## monoclinic ordered Ga0.75Al0.25As0.5P0.5 [Cm, No. 8], (010) face, thickness t = 3.9 Å
r2SCAN+D3(BJ)-ATM results
computed band gap: 2.1 eV

## monoclinic TaNbN [Cm, No. 8]
r²SCAN results
remark: doubtful: the average over energy may be far from the value at the Fermi level itself, and can even change the other way
density of states N(E) averaged over approximately EF ± 0.4 eV: 0.356 states/eV per atom

## InAlSb2 [R3m], (11-20) surface, 4.5 Å film
PBE0@PBE results
computed band gap: 2.4 eV

## Pd2GeSi [Pmn21]
PBE results
volume: 16 Å³/atom

## cubic tantalum carbide, neutral carbon self-interstitial, 32-atom supercell, C-rich conditions
PBE results
remark: doubtful: it includes the strain energy of another functional's geometry
defect formation energy: 5.8 eV

## cubic VPtSi [F-43m, No. 216], (110) face, thickness t = 6.1 Å
PBEsol results
⟨dNN⟩: 2.430 Å
film thickness (nucleus to nucleus): 4.075 Å
shortest interatomic distance: 2.370 Å

## rhombohedral YScAl2N4 [R-3m, No. 166], carbon-on-nitrogen substitution (next to 3 Al and 3 Y), 1 out of 16
HSE06 results
computed largest energy gap near the Fermi level: 1.284 eV
computed HOMO-LUMO gap: 0.000 eV

## orthorhombic ordered In0.25Al0.25Ga0.5Sb [Pmm2, No. 25]
PBEsol results
polycrystalline P-wave velocity: 4.037 km s⁻¹
transverse elastic wave velocity in the polycrystal: 2.277 km s⁻¹
elastic Debye temperature θD: 241.0 K

## tetragonal PbSiGe2 [P-4m2, No. 115], antimony-on-silicon substitution, 1 out of 8
PBE results
density of states N(E) averaged over approximately EF ± 0.4 eV: 0.158 states/eV per atom

## orthorhombic Ti3CoPt2GeSi2 [Amm2, No. 38]
PBEsol results
average distance between Pt and its 12 nearest neighbours: 2.750 Å

## zinc-blende silicon carbide, (110) face, d_slab = 10.8 Å, hydrogen termination
PBEsol results
surface formation energy with respect to the bulk and H2 molecules: -0.031 J/m2

## tetragonal ordered Hf0.5Zr0.5O2 [I41/a, No. 88], neutral zirconium self-interstitial, 24 atoms/cell
PBEsol results
maximum host-atom displacement: 0.227 Å

## orthorhombic Li6Cl4IBr [Cmmm, No. 65]
PBEsol+D3(BJ) results
transverse elastic wave velocity in the polycrystal: 2.751 km s⁻¹
elastic Debye temperature θD: 347.5 K

## γ-SnF2 [P41212], (001) surface, 6.1 Å film
SevenNet-l3i5 (machine-learned potential) results
surface energy: 0.3 J/m2

## tetragonal calcium lanthanum sulfide [I-42d, No. 122]
HSE06@PBE results
computed largest energy gap near the Fermi level: 3.297 eV
computed HOMO-LUMO gap: 3.297 eV
observed: CaLa2S4 (Th3P4 type, I-43d): band gap = 2.7 eV (powder)

## Mg2TeSe [P-4m2], Br substituting for Te, 1 in 8
PBEsol results
remark: doubtful
total spin magnetic moment of the cell: 0.497 μB
largest local spin magnetic moment μ_spin: 0.010 μB

## monoclinic ordered Sn0.5Ge1.5SiN4 [Pm, No. 6], carbon-on-nitrogen substitution (site 1 of 8), x_C = 6.25%
RPBE results
remark: doubtful
computed largest energy gap near the Fermi level: 0.770 eV

## InScO3 [C2/m], (100) surface, 23.0 Å film
PBEsol results
surface energy: 1.0 J/m2

## C15b ZrCu5, neutral nitrogen at an interstitial site, 24 atoms/cell
PBE results
density of states N(E) averaged over approximately EF ± 0.4 eV: 0.404 states/eV per atom

## cubic Mn2Co21B6 [Fm-3m, No. 225], platinum-on-cobalt substitution (12-fold site), 1 out of 21
PBEsol results
density of states N(E) averaged over approximately EF ± 0.4 eV: 1.157 states/eV per atom
DOS spin polarization near EF: -19.72 %
total spin magnetic moment of the cell: 23.88 μB
largest local spin magnetic moment μ_spin: 2.558 μB

## monoclinic ordered Ge0.5SiSn0.5C [Cm, No. 8]
LDA results
density of states N(E) averaged over approximately EF ± 0.4 eV: 0.094 states/eV per atom

## orthorhombic ZrTiNbN3 [Imm2, No. 44], (010) face, thickness t = 8.8 Å
WC results
density of states N(E) averaged over approximately EF ± 0.2 eV: 0.455 states/eV per atom

## rock-salt titanium carbide, (001) face, thickness t = 6.4 Å
revPBE results
remark: doubtful: it includes the strain energy of another functional's geometry
surface energy: 1.5 J/m2
observed: TiC (Fm-3m): mean surface energy = 1.19 J/m² (face)

## monoclinic tantalum diarsenide [C2/m, No. 12], (110) face, thickness t = 12.5 Å
PBEsol results
⟨dNN⟩: 2.591 Å
film thickness (nucleus to nucleus): 11.62 Å
shortest interatomic distance: 2.437 Å